Crystal & Space group & Theory & Conduction-band effective mass [m₀] \\
\hline
NaTlCl$_{3}$ & #225 & r2SCAN & 0.28 \\